{"compound": "Ga3Tb", "space_group": "Pm-3m", "method": "r2SCAN meta-GGA", "mean Bader atomic volume of terbium [Å^3]": 16.7, "mean Bader atomic volume of gallium [Å^3]": 19.9}
{"compound": "Cr2CuBaO8", "space_group": "P-1", "method": "r2SCAN+U", "mean net atomic charge of Ba from Bader analysis [e]": 1.69, "mean net atomic charge of Cu from Bader analysis [e]": 1.37, "mean net atomic charge of Cr from Bader analysis [e]": 2.17, "mean net atomic charge of O from Bader analysis [e]": -0.92}
{"compound": "Rb2NaAlP2", "space_group": "Ibam", "method": "r2SCAN + SOC", "VB spin splitting [meV]": 0.00, "spin-splitting coefficient α_VB [eV Å]": 0.00, "conduction-band spin splitting [meV]": 0.00, "spin-splitting coefficient α for conduction electrons [eV Å]": 0.00}
{"compound": "Sc2PtAg", "space_group": "P4/mmm", "method": "r2SCAN meta-GGA", "wavelength of the dip in reflectivity [nm]": 460, "reflectance at the local minimum of the reflection spectrum [%]": 23}
{"compound": "CsBaSb", "space_group": "P63/mmc", "method": "r2SCAN+rVV10", "VB1–VB2 splitting [eV]": 0.80}
{"compound": "Ag3AsSe4", "space_group": "Pmn21", "method": "r2SCAN+rVV10", "m_e*[100] [m0]": 0.14, "electron effective mass along [010] [m0]": 0.17, "m_e* along c [m0]": 0.17}
{"compound": "CoCrAs", "space_group": "Pnma", "method": "r2SCAN meta-GGA", "magnetization [T]": 0.29, "spin polarization ratio at the Fermi level [%]": 88}
{"compound": "IrFe4Ti5", "space_group": "P4/mmm", "method": "r2SCAN meta-GGA", "interband ε_2 averaged over 800–2500 nm": 34}